First-principles data

We ran r²SCAN on ScZrCu2 (Fm-3m) and found that its density is 6.38 g cm⁻³, its energy relative to competing phases is 49 meV atom⁻¹, its cohesive energy per atom is 4.54 eV/atom and its electronic density of states at the Fermi level N(E_F) is 1.02 per eV per atom.
When KTl₂NbTe₄ (I4̄2m, No. 121) is calculated with r2SCAN+rVV10, the density is 6.05 g cm⁻³, the energy relative to competing phases is 15 meV atom⁻¹ and the cohesive energy per atom is 3.38 eV/atom.
We ran r²SCAN on L10 PtZn (P4/mmm) and found that its density is 15.29 g cm⁻³, its energy relative to competing phases is -79 meV atom⁻¹, its cohesive energy per atom is 4.21 eV/atom and its electronic density of states at the Fermi level N(E_F) is 0.21 per eV per atom.
We ran r2SCAN+rVV10 on ScTeCl (Cmcm) and found that its density is 4.16 g cm⁻³, its energy relative to competing phases is 38 meV atom⁻¹ and its cohesive energy per atom is 4.56 eV/atom.
When CaNi₃Ga₂ (P6/mmm, No. 191) is calculated with r²SCAN, the density is 6.65 g cm⁻³, the energy relative to competing phases is -34 meV atom⁻¹, the cohesive energy per atom is 4.08 eV/atom and the electronic density of states at the Fermi level N(E_F) is 0.28 per eV per atom.
We ran r2SCAN+rVV10 on PbGeS₃ (Cc, No. 9) and found that its density is 4.81 g cm⁻³, its energy relative to competing phases is 50 meV atom⁻¹ and its cohesive energy per atom is 3.77 eV/atom. Experimentally, PbGeS3 (monoclinic, P21/c) has a density of 5.05 g/cm³.
When MgB₂O₄ (C2/c, No. 15) is calculated with r²SCAN, the density is 3.33 g cm⁻³, the energy relative to competing phases is 34 meV atom⁻¹ and the cohesive energy per atom is 6.36 eV/atom.
When LuInS₂ (R3̄m, No. 166) is calculated with r²SCAN, the density is 5.98 g cm⁻³, the energy relative to competing phases is 52 meV atom⁻¹ and the cohesive energy per atom is 4.74 eV/atom.